1. AlSb (aluminium antimonide) (F-43m, No. 216), Ta_i center: hybrid DFT (HSE06) (remark: a lower state may be missing; this method missed its lab check on levels) ZPL energy for hole capture by the 0 charge state 1.04 eV, relaxation energy for hole capture in charge state 0 0.14 eV, mean phonon energy ħω for hole capture at q = 0 32 meV, Huang–Rhys factor (lower bound) for hole capture in the 0 charge state 4.3, ΔE_b (classical, nonradiative hole capture, q = 0) 1.48 eV, peak photon energy emitted if hole capture by the 0 charge state is radiative 0.90 eV
2. 2H-tungsten(IV) selenide, B_W center: DD-RSH-CAM (remark: this method missed its lab check on levels) E_ZPL (electron capture, initial charge 0) 0.93 eV, lattice reorganization energy λ (e⁻ capture, initial q = 0) 0.10 eV, mean phonon energy of the q → q − 1 electron-capture transition with q = 0 17 meV, lower bound on the HR factor for electron capture at charge 0 5.7, classical electron capture barrier for charge state 0 1.73 eV, free-to-bound emission peak (radiative electron capture, initial q = 0) 0.83 eV
3. monoclinic zirconium(IV) oxide (P21/c, No. 14), Fe_Zr center: r2SCAN with HSE06 band edges (remark: this method missed its lab check on levels) ZPL energy for hole capture by the -2 charge state 3.72 eV, relaxation energy for hole capture in charge state -2 0.73 eV, mean phonon energy ħω for hole capture at q = -2 69 meV, Huang–Rhys factor (lower bound) for hole capture in the -2 charge state 10.6, ΔE_b (classical, nonradiative hole capture, q = -2) 3.03 eV, FWHM at 300 K of the luminescence from hole capture by a centre of charge -2 0.57 eV
4. ScAl7N8 (Cm, No. 8), Na_Al center, an ordered alloy, on the 2a site with 4 N neighbours at a mean 1.91 Å: hybrid DFT (HSE06) (remark: a lower state may be missing; a charge may not be stable) E_ZPL (electron capture, initial charge -1) 3.64 eV, lattice reorganization energy λ (e⁻ capture, initial q = -1) 0.76 eV, mean phonon energy of the q → q − 1 electron-capture transition with q = -1 75 meV, lower bound on the HR factor for electron capture at charge -1 10.1, classical electron capture barrier for charge state -1 2.73 eV, free-to-bound emission peak (radiative electron capture, initial q = -1) 2.88 eV
5. B1 magnesium monoxide, Nb_Mg center: hybrid DFT (HSE06) ZPL energy for hole capture by the +1 charge state 3.62 eV, relaxation energy for hole capture in charge state +1 1.22 eV, mean phonon energy ħω for hole capture at q = +1 80 meV, Huang–Rhys factor (lower bound) for hole capture in the +1 charge state 15.3, ΔE_b (classical, nonradiative hole capture, q = +1) 1.19 eV, peak photon energy emitted if hole capture by the +1 charge state is radiative 2.40 eV
6. cubic yttrium sesquioxide, N_O center: hybrid DFT (HSE06) (remark: not checked against measurements) E_ZPL (electron capture, initial charge 0) 3.22 eV, lattice reorganization energy λ (e⁻ capture, initial q = 0) 1.10 eV, mean phonon energy of the q → q − 1 electron-capture transition with q = 0 52 meV, lower bound on the HR factor for electron capture at charge 0 21.2, classical electron capture barrier for charge state 0 1.03 eV, free-to-bound emission peak (radiative electron capture, initial q = 0) 2.13 eV
7. YAl3N4 (Cm, No. 8), Ta_Al center, an ordered alloy, on the 2a site with 4 N neighbours at a mean 1.95 Å: r2SCAN with HSE06 band edges ZPL energy for hole capture by the +1 charge state 2.92 eV, relaxation energy for hole capture in charge state +1 0.91 eV, mean phonon energy ħω for hole capture at q = +1 70 meV, Huang–Rhys factor (lower bound) for hole capture in the +1 charge state 13.0, ΔE_b (classical, nonradiative hole capture, q = +1) 1.11 eV, FWHM at 300 K of the luminescence from hole capture by a centre of charge +1 0.63 eV
8. GeSi3 (P-4m2), Ir on Ge's site, an ordered alloy: DD-RSH-CAM (remark: this method missed its lab check on levels) E_ZPL (electron capture, initial charge +1) 0.45 eV, lattice reorganization energy λ (e⁻ capture, initial q = +1) 0.12 eV, mean phonon energy of the q → q − 1 electron-capture transition with q = +1 31 meV, lower bound on the HR factor for electron capture at charge +1 3.8, classical electron capture barrier for charge state +1 0.23 eV, free-to-bound emission peak (radiative electron capture, initial q = +1) 0.33 eV
9. HfZrO4 (Cmmm), interstitial As: r2SCAN with HSE06 band edges (remark: a lower state may be missing) ZPL energy for hole capture by the -1 charge state 2.96 eV, relaxation energy for hole capture in charge state -1 1.05 eV, mean phonon energy ħω for hole capture at q = -1 51 meV, Huang–Rhys factor (lower bound) for hole capture in the -1 charge state 20.5, ΔE_b (classical, nonradiative hole capture, q = -1) 0.86 eV, FWHM at 300 K of the luminescence from hole capture by a centre of charge -1 0.63 eV
10. rutile tin(IV) oxide, Pd_Sn center: r2SCAN with HSE06 band edges E_ZPL (electron capture, initial charge +1) 2.09 eV, lattice reorganization energy λ (e⁻ capture, initial q = +1) 0.47 eV, mean phonon energy of the q → q − 1 electron-capture transition with q = +1 72 meV, lower bound on the HR factor for electron capture at charge +1 6.5, classical electron capture barrier for charge state +1 1.42 eV, spectral width of the emission at T = 300 K (e⁻ capture, initial q = +1) 0.46 eV
11. 3C-carborundum (F-43m, No. 216), Pt_C center: DD-RSH-CAM (remark: a charge may not be stable) ZPL energy for hole capture by the +1 charge state 1.97 eV, relaxation energy for hole capture in charge state +1 0.38 eV, mean phonon energy ħω for hole capture at q = +1 56 meV, ΔE_b (classical, nonradiative hole capture, q = +1) 1.64 eV, peak photon energy emitted if hole capture by the +1 charge state is radiative 1.58 eV, FWHM at 300 K of the luminescence from hole capture by a centre of charge +1 0.39 eV
12. bixbyite diindium trioxide, Al_In center, on the 8a site with 6 O neighbours at a mean 2.18 Å: r2SCAN with HSE06 band edges + a polaron self-interaction correction (remark: a charge may not be stable) E_ZPL (electron capture, initial charge +1) 2.06 eV, lattice reorganization energy λ (e⁻ capture, initial q = +1) 0.80 eV, mean phonon energy of the q → q − 1 electron-capture transition with q = +1 51 meV, lower bound on the HR factor for electron capture at charge +1 15.5, classical electron capture barrier for charge state +1 0.49 eV, spectral width of the emission at T = 300 K (e⁻ capture, initial q = +1) 0.55 eV